DFT results

| Compound | Space group | Theory | Mixing energy relative to PdAl$_{2}$ and PtAl$_{2}$ in the Fm$\bar{3}$m structure [meV per atom] |
|---|---|---|---|
| PdPtAl4 | P4/mmm | r2SCAN+rVV10 | 2.130 |